Simulation summary

BP (F-43m) with 3.12% of the B atoms replaced by Be (1.3×10²¹ cm⁻³), periodically doped with neutral impurities, r2SCAN cell parameters from before doping, excluding SOC; HSE06 on r2SCAN geometries (remark: this method missed its lab check); optical m* for p-type carriers 0.419 m0; unscreened plasma frequency 2.10 eV
2H-WS$_{2}$ (space group P63/mmc) with Sb replacing 1% of the S atoms (3.7×10²⁰ cm⁻³), layered bulk, neutral dopants in a periodic supercell, undoped r2SCAN+rVV10 lattice parameters, without SOC; LAK on r2SCAN+rVV10 geometries (remark: the same calculation in HSE06 missed its lab check); optical m* for p-type carriers 0.741 m0; unscreened plasma frequency 0.827 eV